Simulation summary

- Li2GeTcO5 in P4/nmm, tetragonal: r²SCAN+rVV10 calculated energy gap 1.87 eV
- LiBaAs in P6_3/mmc, hexagonal: r²SCAN calculated energy gap 1.32 eV
- CrFeCoSi in F-43m: r²SCAN calculated energy gap 0.00 eV
- rock salt SrS: HSE06 with spin-orbit coupling calculated energy gap 3.40 eV; vs experiment: band gap = 4.1 eV (298 K)